Simulation summary

Meep, on r2SCAN+U with the gap of HSE06 gives V4O7 (vanadium oxide) (P-1) an extinction ratio of the wire-grid polariser at a wavelength of 365 nm of 6.6 dB and a wire-grid polarizer transmittance at 365 nm of 72 %.
Meep, on r2SCAN+rVV10 gives ScMgSbTe (P63mc) (gap: own, wavelength: 365, period: 100, width: 30, height: 150) an extinction ratio of the wire-grid polariser at a wavelength of 365 nm of 36.9 dB and a wire-grid polarizer transmittance at 365 nm of 64 %.
Meep, on r2SCAN gives the Mg-Ag compound Mg3Ag5 (Cmmm) an extinction ratio of the wire-grid polariser at a wavelength of 365 nm of 15.7 dB and a wire-grid polarizer transmittance at 365 nm of 64 %.
Meep, on r2SCAN predicts that YIr2P (yttrium iridium phosphide) (Pnma) has an extinction ratio of the wire-grid polariser at a wavelength of 365 nm of 28.9 dB and a wire-grid polarizer transmittance at 365 nm of 65 %.
Meep, on r2SCAN with the gap of HSE06 predicts that PrTa3O9 (P21/m) has an extinction ratio of the wire-grid polariser at a wavelength of 365 nm of 0.1 dB and a wire-grid polarizer transmittance at 365 nm of 96 %.
Meep, on r2SCAN+U with the gap of HSE06 gives Ni4TiGeO8 (F-43m) an extinction ratio of the wire-grid polariser at a wavelength of 365 nm of 0.0 dB and a wire-grid polarizer transmittance at 365 nm of 96 %.
Meep, on r2SCAN+U predicts that Sr12Co10O27 (strontium cobalt oxide) (P1) (gap: own, wavelength: 365, period: 100, width: 30, height: 150) has an extinction ratio of the wire-grid polariser at a wavelength of 365 nm of 5.9 dB and a wire-grid polarizer transmittance at 365 nm of 83 %.
Meep, on r2SCAN gives CaIn2 (P63/mmc) an extinction ratio of the wire-grid polariser at a wavelength of 365 nm of 29.2 dB and a wire-grid polarizer transmittance at 365 nm of 70 %.
Meep, on r2SCAN with the gap of VASP's r2SCAN predicts that the Mg-Co-In compound Mg2Co2In (P4/mbm) (gap: own, wavelength: 365, period: 100, width: 30, height: 150) has an extinction ratio of the wire-grid polariser at a wavelength of 365 nm of 31.1 dB and a wire-grid polarizer transmittance at 365 nm of 69 %.
Meep, on r2SCAN with the gap of HSE06 predicts that Cd3Mn2Te5 (I-4m2) has an extinction ratio of the wire-grid polariser at a wavelength of 365 nm of 19.6 dB and a wire-grid polarizer transmittance at 365 nm of 71 %.
Meep, on r2SCAN predicts that LiPrAs (lithium praseodymium arsenide) (P4/nmm) has an extinction ratio of the wire-grid polariser at a wavelength of 365 nm of 32.8 dB and a wire-grid polarizer transmittance at 365 nm of 64 %.
Meep, on r2SCAN gives TiCrRh2B2 (titanium chromium rhodium boride) (P-62m) an extinction ratio of the wire-grid polariser at a wavelength of 365 nm of 37.3 dB and a wire-grid polarizer transmittance at 365 nm of 66 %.
Meep, on r2SCAN gives Ca2Co4Ge3P (P4mm) an extinction ratio of the wire-grid polariser at a wavelength of 365 nm of 26.8 dB and a wire-grid polarizer transmittance at 365 nm of 65 %.
Meep, on r2SCAN+rVV10 with the gap of HSE06 gives CuPt-ordered Ga0.5Al0.5As an extinction ratio of the wire-grid polariser at a wavelength of 365 nm of 20.1 dB and a wire-grid polarizer transmittance at 365 nm of 68 %.
Meep, on r2SCAN predicts that TiN (titanium nitride) has an extinction ratio of the wire-grid polariser at a wavelength of 365 nm of 10.8 dB and a wire-grid polarizer transmittance at 365 nm of 72 %.
an index that was given by hand predicts that W3Si4 (tungsten silicide) (I4/mmm) (gap: HSE06, wavelength: 365, period: 100, width: 30, height: 150) (remark: with an index that was given by hand) has an extinction ratio of the wire-grid polariser at a wavelength of 365 nm of 40.5 dB, a wire-grid polarizer transmittance at 365 nm of 62 %, a film RI at 365 nm of 3.38 and an extinction coefficient κ of the film at a wavelength of 365 nm of 2.54.
Meep, on r2SCAN predicts that Ho3SiS2 (Immm) has an extinction ratio of the wire-grid polariser at a wavelength of 365 nm of 19.0 dB and a wire-grid polarizer transmittance at 365 nm of 67 %.
Meep, on r2SCAN with the gap of HSE06 gives Zn2Sn2Sb3As (C2) (gap: HSE06, wavelength: 365, period: 100, width: 30, height: 250) (remark: a lower bound) an extinction ratio of the wire-grid polariser at a wavelength of 365 nm of 66.5 dB.
Meep, on r2SCAN gives Sc4GeSe3 (I4/mmm) an extinction ratio of the wire-grid polariser at a wavelength of 365 nm of 18.2 dB and a wire-grid polarizer transmittance at 365 nm of 66 %.
Meep, on r2SCAN gives the Sc-Ta-Zn compound Sc3TaZn3 (R3m) an extinction ratio of the wire-grid polariser at a wavelength of 365 nm of 23.6 dB and a wire-grid polarizer transmittance at 365 nm of 65 %.
Meep, on r2SCAN+rVV10 gives Cu2SnTe2Se (Imm2) an extinction ratio of the wire-grid polariser at a wavelength of 365 nm of 22.0 dB and a wire-grid polarizer transmittance at 365 nm of 68 %.
Meep, on r2SCAN+rVV10 gives MgRhP (magnesium rhodium phosphide) (Pnma) an extinction ratio of the wire-grid polariser at a wavelength of 365 nm of 23.7 dB and a wire-grid polarizer transmittance at 365 nm of 66 %.
Meep, on r2SCAN+rVV10 predicts that Sr2Rh7P6 (strontium rhodium phosphide) (P-421m) has an extinction ratio of the wire-grid polariser at a wavelength of 365 nm of 24.2 dB and a wire-grid polarizer transmittance at 365 nm of 65 %.
Meep, on r2SCAN+rVV10 gives VMo2O6 (vanadium molybdenum oxide) (P42/mnm) (gap: HSE06, wavelength: 365, period: 100, width: 30, height: 150) an extinction ratio of the wire-grid polariser at a wavelength of 365 nm of 18.9 dB and a wire-grid polarizer transmittance at 365 nm of 71 %.